1. vitreous SiO2, one HF molecule: r2SCAN+rVV10 (remark: not checked against measurements; a learned potential made the glass; in some cells a lower path may be missing, or one of the path's saddles is unconfirmed, so the barrier may be too low) permeation energy barrier ΔE_perm (top of the easiest pathway through the glass, with the free gas as zero), median value for 5 cells -0.03 eV, E_perm incl. ZPE (top of easiest path through the glass vs. free gas, median of 5 cells) 0.05 eV, overall diffusion barrier along the optimal minimum-energy path (MEP) through the glass, referenced to the lowest-energy site (5-cell median) 0.47 eV, diffusion barrier height ΔE‡ + ΔZPE (highest point of the easiest path through the glass minus the lowest site, median of 5 cells) 0.47 eV